DFT results

amorphous mixed oxide of indium, gallium and zinc in the atomic proportions 10:1:1, In atom (bonded to 6 O; 3.89 Å from the defect) at interstitial H (charge -1; as a hydroxyl; nearest metals Ga at 2.5 Å, In at 2.7 Å, In at 2.9 Å, In at 2.9 Å and In at 2.9 Å)
functional: r2SCAN meta-GGA
remark: not checked against measurements; a learned potential made the glass; metals trap two of the electrons, and in HSE06 such forms are almost never as stable as charge +1; without the cell's charged background, about 0.2 eV higher per unit of positive charge; with the core hole its sign may differ
ΔEB(In 1s, initial state) with respect to the pristine-film In average: -1.12 eV
initial-state In 1s core-level binding energy shift relative to the same atom in the defect-free structure: -0.17 eV